At the DFT (PBEsol) level, a two-dimensional crystal of CrF₆V shows a net magnetization of 0.62 μB/atom.

According to DFT (PBEsol), monoclinic CrFeGeSi in P2₁, monoclinic has a net magnetization of 0.33 μB/atom.

At the DFT (r2SCAN) level, orthorhombic F₇Li₂MnV in Imma, orthorhombic shows a net magnetization of 0.27 μB/atom.

At the revTPSS level, beta-copper(II) diphosphate (biaxial ε∥ = +1%, (100) plane) (remark: not the ground state) shows a net magnetization of 0.18 μB/atom.

According to DFT (PBEsol), trigonal Co₃Fe₂Pd in P3m1, trigonal has a net magnetization of 1.76 μB/atom.

According to DFT (PBEsol), La2TiBiO6 in R3 (at 4 GPa) has a net magnetization of 0.10 μB/atom.

At the DFT (r2SCAN) level, tetragonal NSiTi in I4₁md, tetragonal shows a net magnetization of 0.30 μB/atom.

According to DFT (PBE), La2Ni3Zn3Si3 in P-62m has a net magnetization of 0.00 μB/atom.